Computed values

Pb2TiSnO6 (space group P4/mmm) | GAM | electron band mass: 0.32 m0
Cu2ZnSiS2Se2 (space group P1) | r2SCAN | electron band mass: 0.18 m0
ordered LaSe0.5S1.5 (space group No. 44) | r2SCAN | electron band mass: 0.49 m0
Al1 Cs2 F1 H4 (space group No. 123) | MGGAC | electron band mass: 0.56 m0